Calculated properties

- Sn3TeS2 (space group P-3m1, No. 164): rev-vdW-DF2 energy of formation -0.42 eV per atom
- OsPt15Si8 (space group F-43m), dilute Os solute: DFT (r2SCAN) heat of solution of the dopant -0.03 eV, heat of solution of the dopant at saturation 0.12 eV, change of volume by one atom of the dopant -1.5 Å³, binding energy of the dopant with a vacancy -0.15 eV
- SrCaC2O6 (space group Pmc21, No. 26): r2SCAN+rVV10 shear modulus 36 GPa, Young's modulus 93 GPa
- Magnéli phase tetravanadium heptoxide, neutral vacancy on the vanadium sublattice (v_V): r2SCAN+U change of the net moment by a vacancy -5 μB
- BiSbTe (space group P3m1): r2SCAN+rVV10 net moment 0.00 μB per atom
- Mo6AgS8 Chevrel phase (11-20): DFT (r2SCAN) (remark: on (11−20), C next to Mo, H to S) energy of CH4's fragments side by side in r2SCAN 1.18 eV
- Ga6Sr5O14 (space group Cmc21, No. 36): DFT (r2SCAN) depth of the self-trapped hole's level 2.23 eV, hole self-trapping energy 0.98 eV, depth of the level of a hole self-trapped on O 2.23 eV
- TaNi (space group Cmcm): DFT (r2SCAN) net moment 0.00 μB per atom
- Al2CaSe4 (space group Fddd, No. 70): r2SCAN+U ΔSCF, scaled to measurement estimated energy of Ce³⁺'s lowest 4f-5d absorption 2.92 eV
- TlIn7(AsF6)8 (space group R-3): DFT (r2SCAN) energy of formation -2.26 eV per atom
- Cu2MgGeSe2S2 (space group C2): DFT (r2SCAN) net moment 0.00 μB per atom
- Pb4AgRb3 (space group Pmmn, No. 59): DFT (r2SCAN) density 5.91 g/cm³, energy above competing phases -10 meV/atom, cohesive energy 2.35 eV/atom
- Sn3Ge (space group P-4m2, No. 115): r2SCAN+rVV10 shear modulus 29 GPa, Young's modulus 73 GPa
- TlGd3O (space group Pm-3m, No. 221): r2SCAN+rVV10 net moment 0.00 μB per atom
- Pt5Sc4Sr (space group P4/mmm, No. 123), neutral vacancy on the scandium sublattice (V_Sc): DFT (r2SCAN) change of the net moment by a vacancy 0.00 μB
- CuInSnS4 (space group P4122): DFT (r2SCAN) net moment 0.00 μB per atom
- chromium arsenide (space group P63/mmc, No. 194): DFT (r2SCAN) energy of formation -0.40 eV per atom
- Dy2O2CN2 (space group P-3m1, No. 164): hybrid DFT (HSE06) (remark: 4f levels left out) calculated band gap 5.21 eV
- ZnAg2Mg (space group Fm-3m, No. 225): DFT (r2SCAN) bulk modulus 88 GPa
- ZnAg2GeS4 (space group I-42m, No. 121): DFT (r2SCAN) energy of formation -0.46 eV per atom [experiment: ZnAg2GeS4 (phase not stated): formation enthalpy -449.2 kJ/mol (298.15 K, from equilibrium with GeS, GeS2 and ZnS, extrapolated from about 500 K, EMF of galvanic cells)]
- II-Nb2Ni4O9 (102): r2SCAN+rVV10 surface energy 1.62 J/m²
- Ag2PdY (space group Pmmn, No. 59): DFT (r2SCAN) shear modulus 36 GPa, Young's modulus 96 GPa
- gadolinium indate (space group P63cm, No. 185): r2SCAN+rVV10 energy of formation -2.85 eV per atom
- Mg2Ge3O8 (space group P63mc, No. 186): hybrid DFT (HSE06) volume 10.2 Å³ per atom
- Pb8Te (space group R-3m): DFT (r2SCAN) density 10.56 g/cm³, energy above competing phases 140 meV/atom, cohesive energy 2.73 eV/atom, states at Fermi level 0.51 per eV per atom
- Al7Pt4Ca3 (space group I4/mmm, No. 139): DFT (r2SCAN) shear modulus 23 GPa, Young's modulus 62 GPa
- ZnPtBa2 (0001) (space group P63/mmc, No. 194): RPBE adsorption energy of N by RPBE -0.21 eV
- AlPt6La2 (0001) (space group R-3m, No. 166): DFT (r2SCAN) (remark: on (0001), S next to La and Pt, H to La) barrier to splitting adsorbed H2S in r2SCAN 0.27 eV, transition-state energy for splitting H2S in r2SCAN -0.648 eV
- V7TaIn24O56 (space group Fmm2, No. 42): hybrid DFT (HSE06) calculated band gap with spin-orbit coupling 2.86 eV
- Ni9Mg5P7 (space group P-6, No. 174): DFT (r2SCAN) net moment 0.00 μB per atom
- α-Al4SiC4 (10-10): band alignment in G0W0 (on r2SCAN's bands) (remark: a learned potential puts a cut that couldn't be used 0.64 J/m² lower) ionisation energy by G0W0 at the most stable face 5.47 eV, electron affinity by G0W0 3.27 eV
- ilmenite-type magnesium metastannate: derived from HSE06, and from the study of self-trapping (r2SCAN, with the carrier's self-interaction removed), with any spin-orbit correction calculated band gap, with any spin-orbit shift, less the depth of the self-trapped hole's level 2.78 eV